PBEsol run on Sc4Ga2O (I4/mmm, tetragonal) finished: enthalpy of formation = -1.28 eV per atom
r2SCAN+rVV10 run on BaSn3S4 (P2_1/c, monoclinic) finished: enthalpy of formation = -1.01 eV per atom
r²SCAN run on BaCd2O3 (Immm, orthorhombic) finished: enthalpy of formation = -1.77 eV per atom
r2SCAN+rVV10 run on BaMg2S3 (Immm) finished: enthalpy of formation = -1.92 eV per atom
r2SCAN+rVV10 run on K5Bi2Sb2 (C2/m, monoclinic) finished: enthalpy of formation = -0.52 eV per atom
r²SCAN run on Y2PdGe (P21/m) finished: enthalpy of formation = -0.98 eV per atom
r2SCAN+rVV10 run on ZnAl4As4Se (R3m, rhombohedral) finished: enthalpy of formation = -0.65 eV per atom
r²SCAN run on Sc3Te2Se (C2/m, monoclinic) finished: enthalpy of formation = -1.46 eV per atom
r2SCAN+rVV10 run on Bi2InSe4 (R-3m, rhombohedral) finished: enthalpy of formation = -0.44 eV per atom
r²SCAN run on Fe2MnSi (F-43m, cubic) finished: enthalpy of formation = -0.19 eV per atom
r²SCAN run on FeAlSi (Cmce) finished: enthalpy of formation = -0.10 eV per atom
r2SCAN+rVV10 run on Y3Ni3Sb4 (I-43d, cubic) finished: enthalpy of formation = -0.89 eV per atom
r2SCAN+D4 run on Ge2Te3 (P1, triclinic) finished: enthalpy of formation = -0.05 eV per atom
r²SCAN run on La2Rh5Cu5 (Cmmm, orthorhombic) finished: enthalpy of formation = -0.29 eV per atom
PBEsol run on ScV2Al4 (I4/mmm, tetragonal) finished: enthalpy of formation = -0.35 eV per atom
r²SCAN run on Bi6OsO12 (P-1, triclinic) finished: enthalpy of formation = -1.25 eV per atom